Calculated properties

1. Zr2TiPt2NiGe3 (Imm2): r2SCAN meta-GGA hole mass (harmonic mean over directions) 0.496 m_e, energy of mixing from Ti3Pt2NiGe3 and Zr3Pt2NiGe3 in the Imm2 structure 14.56 meV/atom
2. BiAlCa₂O₆ (P2₁/c): TM hole mass (harmonic mean over directions) 2.848 m_e
3. ordered Al₀.₆₂₅Ga₀.₃₇₅P₀.₅As₀.₅ (Cm): MS-B86bl hole mass (harmonic mean over directions) 0.317 m_e
4. As₂S₂Se (P2₁/c): rVV10 (remark: doubtful: it relaxed to a cell whose proportions differ from the given one's by over 8%) hole mass (harmonic mean over directions) 0.698 m_e
5. Ga₄AlN₃As₂ (P1): AK13 (remark: doubtful) hole mass (harmonic mean over directions) 0.429 m_e
6. Zn2HgS3 (Cmc21): r²SCAN+D3(BJ)-ATM+SOC hole mass (harmonic mean over directions) 0.382 m_e
7. In₂TeS₄ (I4/m): SCAN hole mass (harmonic mean over directions) 2.225 m_e
8. ordered Zn₀.₇₅Hg₀.₂₅S (P6₃mc): r2SCAN meta-GGA hole mass (harmonic mean over directions) 0.413 m_e, energy of mixing from ZnS and HgS in the P63mc structure 11.63 meV/atom
9. CdMg3Te4 (Pmm2): DFT (PBEsol) hole mass (harmonic mean over directions) 0.345 m_e
10. BiGaPt₂Hf₂ (I4̄2d): r2SCAN meta-GGA hole mass (harmonic mean over directions) 0.342 m_e
11. MgAg2SiS4 (I-42m): DFT (PBEsol) (remark: doubtful) hole mass (harmonic mean over directions) 1.048 m_e
12. CdZn3S3Se (Cm): r2SCAN meta-GGA hole mass (harmonic mean over directions) 0.436 m_e